According to HSE06, Sc₂O₃ (R3̄c, no. 167) has a ΔEf of -3.70 eV/atom. Measurements on Sc2O3 (cubic, Ia-3) find a formation enthalpy of -1908.3 kJ/mol, or -3.9556 eV/atom (298 K).
According to r2SCAN+rVV10, Cd3SnP2S2 (I-42d) has a ΔEf of -0.47 eV/atom.
At the r2SCAN+rVV10 level, HgReO₃ (P1̄, no. 2) shows a ΔEf of -1.25 eV/atom.
At the r2SCAN level, Ca₃HfO₅ (P1̄, no. 2) shows a ΔEf of -3.40 eV/atom.
At the r2SCAN+U level, Ni6Fe10O21 (P-3) shows a ΔEf of -1.52 eV/atom.
According to r2SCAN, CuCrSnSe4 (Imma) has a ΔEf of -0.58 eV/atom.
According to r2SCAN+rVV10, Ni(SCN)₂ (C2/m, no. 12) has a ΔEf of 0.10 eV/atom. Experimentally, it has a formation enthalpy of 22.8 kcal/mol (298 K).
At the r2SCAN level, Nd₂Tb₄O₉ (C2/m, no. 12) shows a ΔEf of -3.76 eV/atom.